Computed values

substitutional Cl at the O site in a-InGaZnO with In:Ga:Zn = 5:1:3, original O coordination: 2 Zn at 1.99 and 2.12 Å, 2 In at 2.08 and 2.19 Å, electron chemical potential at the CBM, referred to half a molecule each of Cl2 and O2 / HSE06 (remark: a learned potential made the glass; not checked against measurements; one site in one model; may include the glass's own relaxation) / formation energy (charge +1): 1.19 eV
cyclo[CCH2CH2CHCHCH2CH2CH] adsorbed on Rh(211) / RPBE//rev-vdW-DF2 (remark: the same calculation in rev-vdW-DF2 missed its lab check) / formation energy (against CH4(g) and H2(g)): 8.79 eV
CNH2 on the Si-terminated PtSi(011) surface (axes b < a < c) / optB88-vdW//rev-vdW-DF2 (remark: the same calculation in rev-vdW-DF2 missed its lab check; the surface itself rearranges) / formation energy (against CH4(g), NH3(g) and H2(g)): 1.97 eV
cyclo-[CCHCHCHCH] on Si-terminated NiSi2(111) / RPBE//rev-vdW-DF2 (remark: the same calculation in rev-vdW-DF2 missed its lab check) / formation energy (against CH4(g) and H2(g)): 6.99 eV
interstitial molecular N2 in amorphous indium zinc oxide (In:Zn = 1:1), at a site beside a void where it rests at charge 0 as an N2 molecule, with N bonded to In at 2.34 Å, and N bonded to In at 2.52 Å, Fermi level at the conduction band minimum, against N2 gas / HISS (remark: a learned potential made the glass; not checked against measurements; without dispersion; one site in one model) / formation energy (charge 0): 1.89 eV
EtCp adsorbed on Ru(0001) / RPBE//rev-vdW-DF2 (remark: the same calculation in rev-vdW-DF2 missed its lab check) / formation energy (against CH4(g) and H2(g)): 7.30 eV
O atom adsorbed on Mo(110) at an O precoverage of 6.8 nm⁻², 1.75 nm² of surface per periodic cell / rev-vdW-DF2 (remark: this method missed its lab check on clean surfaces) / formation energy (against H2O(g) and H2(g)): -1.44 eV
Cp adsorbed on Al/Ni-terminated NiAl(110) precovered with 2.4 Ni(Cp) per nm², 1.64 nm² of surface per periodic cell / rev-vdW-DF2 (remark: this method missed its lab check on clean surfaces) / formation energy (against CH4(g) and H2(g)): 5.89 eV